Calculated properties

Compound, Symmetry, Case, Functional, Remark, Result
wurtzite AlN, -, "Mg_Al, charge 0, spin 1/2, about C3v symmetry, nucleus: N with 3 Al at 1.84 to 1.88 Å and 1 Mg at 1.99 Å, 3.33 Å from the atom with the most spin, mean of 3 alike", DD-PBE0 on HSE06 geometries, "the sign means little, as η is near 1", quadrupole coupling eQVzz/h of ¹⁴N -0.54 MHz
wurtzite GaN, -, "Sb_Ga, charge +1, spin 1/2, about C3v symmetry, nucleus: N with 3 Ga at 1.96 Å and 1 Sb at 2.12 Å, with the most spin", r²SCAN on HSE06 geometries, -, quadrupole coupling eQVzz/h of ¹⁴N 0.80 MHz; net spin on the atom (in its Voronoi cell) 0.198 electrons
sinoite (Si2N2O), -, "V_N-V_Si pair, charge +1, spin 1, about C1 symmetry, nucleus: N with 1 N at 1.40 Å and 2 Si at 1.82 to 1.95 Å, 5.05 Å from the atom with the most spin", DD-PBE0 on HSE06 geometries, "the sign means little, as η is near 1", quadrupole coupling eQVzz/h of ¹⁴N 4.04 MHz
β-Si3N4, -, "B_Si-B_Si pair, charge -1, spin 1/2, about Cs symmetry, nucleus: N with 2 B at 1.71 to 1.73 Å and 1 Si at 1.81 Å, with the most spin", r²SCAN on HSE06 geometries, -, quadrupole coupling eQVzz/h of ¹⁴N 3.20 MHz; net spin on the atom (in its Voronoi cell) 0.793 electrons
α-quartz SiO2, P3221, "N on O's site next to interstitial Cu, charge +2, spin 1, about C1 symmetry, nucleus: N with 2 Si at 1.76 to 1.77 Å and 1 Cu at 1.85 Å, part of the defect and with the most spin", r²SCAN on HSE06 geometries, -, quadrupole coupling eQVzz/h of ¹⁴N 3.89 MHz; net spin on the atom (in its Voronoi cell) 0.911 electrons
diamond cubic Si, -, "Ge_Si-N_Si pair, charge 0, spin 1/2, about C3v symmetry, nucleus: N with 3 Si at 1.84 Å, part of the defect, 3.09 Å from the atom with the most spin", r²SCAN on HSE06 geometries, sensitive to the k-mesh, quadrupole coupling eQVzz/h of ¹⁴N -2.95 MHz; net spin on the atom (in its Voronoi cell) 0.075 electrons
monoclinic HfO2, "P2_1/c, No. 14", "N_O, charge 0, spin 1/2, on the O site with 3 Hf at a mean 2.08 Å, about C1 symmetry, nucleus: N with 3 Hf at 2.10 to 2.18 Å, part of the defect and with the most spin", r²SCAN on HSE06 geometries, this charge is never the stable one, quadrupole coupling eQVzz/h of ¹⁴N 6.54 MHz; net spin on the atom (in its Voronoi cell) 0.824 electrons
C-type Y2O3, -, "N_O, charge 0, spin 1/2, about C1 symmetry, nucleus: N with 4 Y at 2.29 to 2.42 Å, part of the defect and with the most spin", r²SCAN on HSE06 geometries, -, quadrupole coupling eQVzz/h of ¹⁴N 6.37 MHz; net spin on the atom (in its Voronoi cell) 0.841 electrons
wurtzite ZnO, -, "N_O-H_i pair, charge +1, spin 1/2, about Cs symmetry, nucleus: N with 1 H at 1.03 Å and 3 Zn at 1.98 to 2.30 Å, part of the defect and with the most spin", PBEsol on HSE06 geometries, "the sign means little, as η is near 1", quadrupole coupling eQVzz/h of ¹⁴N 2.42 MHz
m-ZrO2, -, "N_O-H_i pair, charge +1, spin 1/2, on the O site with 3 Zr at a mean 2.09 Å, about C1 symmetry, nucleus: N with 1 H at 1.03 Å and 3 Zr at 2.21 to 2.37 Å, part of the defect and with the most spin", r²SCAN on HSE06 geometries, this charge is never the stable one, quadrupole coupling eQVzz/h of ¹⁴N 4.55 MHz; net spin on the atom (in its Voronoi cell) 0.721 electrons